Calculated properties

Crystal	System	Method	Remark	Result
bond scission of adsorbed CH$_3$C(O)$_2$CHC(CH$_3$)O that gives CH$_3$C(O)$_2$CHC(CH$_2$)O* and H* on rhodium (100)	-	rev-vdW-DF2	this method missed its lab check	activation energy (E$_a$) relative to the adsorbed reactant state 0.17 eV
reaction Al(EtCp)Cl2* → AlCl2* + (EtCp)* on Al-terminated NiAl(100)	-	optB88-vdW//rev-vdW-DF2	the same calculation in rev-vdW-DF2 missed its lab check; an adsorbate's ring lies on the surface, and has nearly left its metal	activation energy (E$_a$) relative to the adsorbed reactant state 0.04 eV
the reaction Ti(C6H6)2* → Ti(cyclo[CCHCHCHCHCH])(C6H6)* + H* on Si-terminated C54-TiSi2(111) precovered with 1.7 C6H6 per nm²	1.82 nm² cell	RPBE//rev-vdW-DF2	the barrier may be too low, as DFT didn't follow the whole path; the reactant is unbound in this method, so this means little	activation energy (E$_a$) relative to the adsorbed reactant state 0.97 eV
the reaction cyclo[CH2CH2CH2CH2CH]* → cyclo[CH2CH2CH2CHCH]* + H* on Al-terminated D023-ZrAl3(110)	-	optB88-vdW//rev-vdW-DF2	the same calculation in rev-vdW-DF2 missed its lab check	activation energy (E$_a$) relative to the adsorbed reactant state 1.06 eV
CCHCHCHCHC* dissociation to 2 CHCHC* on the Si termination of Mo$_5$Si$_3$(110)	-	RPBE//rev-vdW-DF2	-	activation energy (E$_a$) relative to the adsorbed reactant state 1.67 eV
the reaction Ir(MeCp)(chd)* → Ir(cyclo[C(CH2)CHCHCHCH])(chd)* + H* on Ir(211)	chd: 1,3-cyclohexadiene	r²SCAN+rVV10//rev-vdW-DF2	the same calculation in rev-vdW-DF2 missed its lab check; an adsorbate's ring lies on the surface, and has nearly left its metal	activation energy (E$_a$) relative to the adsorbed reactant state 1.45 eV
surface reaction CH$_3$OH_ads → CH$_2$OH_ads + H_ads on Mo(321) with 6.3 × 10¹⁴ cm⁻² of preadsorbed I	cell cross-section 1.11 nm^2	optB88-vdW//rev-vdW-DF2	the same calculation in rev-vdW-DF2 missed its lab check on clean surfaces' barriers; the layer rearranges into a higher form than its reference, and a lower one may exist	activation energy (E$_a$) relative to the adsorbed reactant state 1.17 eV; transition-state energy relative to the separately adsorbed products 1.08 eV; transition-state energy relative to the gas-phase reactant 0.40 eV; difference in gas-referenced transition-state energy between the covered and clean surfaces (covered − clean) 0.70 eV
H loss from Si$_3$H$_8$* to give SiH$_3$SiH$_2$SiH$_2$* and H* on the Si-terminated (10$\bar{1}$2) facet of TaSi$_2$ already carrying 11.8 Si adatoms per nm²	cell cross-section 1.53 nm^2	optB88-vdW//rev-vdW-DF2	the same calculation in rev-vdW-DF2 missed its lab check on clean surfaces' barriers	activation energy (E$_a$) relative to the adsorbed reactant state 0.59 eV; transition-state energy relative to the separately adsorbed products 1.72 eV; transition-state energy relative to the gas-phase reactant -0.18 eV
cleavage of fluorine from surface-bound AlF$_3$, with AlF$_2$ and F both staying adsorbed, on Ni$_2$Al$_3$(10$\bar{1}$1) terminated by aluminum	-	RPBE//rev-vdW-DF2	-	activation energy (E$_a$) relative to the adsorbed reactant state 0.73 eV; transition-state energy relative to the gas-phase reactant -1.32 eV
loss of one H atom from adsorbed CH$_3$CH$_2$I to the Ru(0001) surface, leaving CH$_3$CHI* and H*, at a CH$_3$ precoverage of 5.9 per nm²	cell cross-section 1.02 nm^2	RPBE//rev-vdW-DF2	the barrier may be too high, as the path starts above the reactants' lowest state	activation energy (E$_a$) relative to the adsorbed reactant state 1.49 eV
the reaction MoO* → Mo* + O* on Si-terminated Mo3Si(110) precovered with 14.8 Si per nm²	1.35 nm² cell	rev-vdW-DF2	this method missed its lab check on clean surfaces' barriers; the surface itself rearranges; an adsorbed state may be short-lived; the layer has a lower arrangement that the search missed; the barrier may be too high, as the path starts above the reactants' lowest state; the saddle has no imaginary mode on a rigid slab; a lower path, on which other bonds change too, may exist	activation energy (E$_a$) relative to the adsorbed reactant state 0.70 eV
the reaction Al(N(CH3)2)3* → Al(N(CH3)2)2* + N(CH3)2* on Al-terminated RuAl(100) precovered with 11.2 F per nm²	1.61 nm² cell	r²SCAN+rVV10//rev-vdW-DF2	the same calculation in rev-vdW-DF2 missed its lab check on clean surfaces' barriers; the layer rearranges into a higher form than its reference, and a lower one may exist; the barrier may be too high, as the path starts above the reactants' lowest state; the search may have missed a lower arrangement of the layer	activation energy (E$_a$) relative to the adsorbed reactant state 1.56 eV